First-principles data

[PBEsol] Be5Pd2Y [No. 187]: net moment = 0.0 μB per atom
[PBE] Au3Ba2Cs [No. 164]: net moment = 0.0 μB per atom
[r2SCAN] CaGe4Sb3Te2 [No. 166]: net moment = 0.0 μB per atom
[PBEsol] Zr3MgN [No. 221]: net moment = 0.0 μB per atom
[r2SCAN] Pb2BO3Br [No. 150]: net moment = 0.0 μB per atom
[PBEsol] Co2BaP2 [No. 139] (remark: the magnetic order is undecided): net moment = 0.1 μB per atom
[r2SCAN] InHgRh3Sc [No. 156]: net moment = 0.0 μB per atom
[r2SCAN] Pd2Sb [I4/mmm]: net moment = 0.0 μB per atom
[r2SCAN+rVV10] Cs2NiBi2 [Cmcm]: net moment = 0.0 μB per atom
[r2SCAN] Ni2SrB2C [No. 139]: net moment = 0.0 μB per atom
[r2SCAN+rVV10] WK2P2 [No. 72]: net moment = 0.0 μB per atom
[r2SCAN] HgBi2S4 [No. 227]: net moment = 0.0 μB per atom
[r2SCAN+rVV10] WOsSn3O4 [No. 160]: net moment = 0.0 μB per atom
[r2SCAN] MoMnN2 [No. 57]: net moment = 0.0 μB per atom
[r2SCAN] MoPN [No. 186]: net moment = 0.0 μB per atom
[r2SCAN+rVV10] Zr6MnI12 [No. 148] (remark: the magnetic order is undecided): net moment = 0.0 μB per atom
[r2SCAN] Pb2LiNaTe3 [No. 160]: net moment = 0.0 μB per atom
[r2SCAN+rVV10] HgBeGeSe4 [I-4]: net moment = 0.0 μB per atom
[r2SCAN] GaCd4Cu3 [No. 140]: net moment = 0.0 μB per atom
[r2SCAN+rVV10] TlK2Cl3 [No. 12]: net moment = 0.0 μB per atom
[r2SCAN] PdYLiSb [No. 216]: net moment = 0.0 μB per atom
[r2SCAN] Sm2OSeF2 [No. 176] (remark: 4f moments left out): net moment = 0.0 μB per atom
[r2SCAN] Zn2Pt8Mg7Ge8 [No. 160]: net moment = 0.0 μB per atom
[r2SCAN] Pd3Na8As [No. 160]: net moment = 0.0 μB per atom